First-principles data

Within DFT (PBEsol), Ba2Cu3AgO4 (C2/m, No. 12) (remark: without LO-TO splitting) is found to have an ω_max(Γ) of 622 cm-1.
Within DFT (PBEsol), W2RuPt (Pmmm, No. 47) (remark: without LO-TO splitting) is found to have an ω_max(Γ) of 225 cm-1.
rock-salt TaC (Fm-3m) was studied in N12 (remark: without LO-TO splitting), where its ω_max(Γ) equals 593 cm-1.
gallium(III) telluride (Ga2Te3) (P21/m, No. 11) was studied in SevenNet-0 (machine-learned potential) (remark: without LO-TO splitting), where its ω_max(Γ) equals 221 cm-1.
RbAgS (P-6m2, No. 187) was studied in DFT (r2SCAN) (remark: without LO-TO splitting), where its ω_max(Γ) equals 194 cm-1.
LiNi2Au9 (P-3m1, No. 164) (fixed LiPd2Au9 cell) was studied in DFT (PBEsol) (remark: without LO-TO splitting), where its ω_max(Γ) equals 290 cm-1.
CsIrSe2 (R3m) was studied in SevenNet-l3i5 (machine-learned potential) (remark: without LO-TO splitting), where its ω_max(Γ) equals 186 cm-1.
Within Stillinger-Weber (force field), Cd3Zn3S2Te4 (P3m1, No. 156) (remark: without LO-TO splitting) is found to have an ω_max(Γ) of 390 cm-1.